First-principles data

(010) PbSi2Ge3 surface (Imm2, no. 44), d_slab = 12.2 Å by PBEsol => surface energy 1.0 J/m²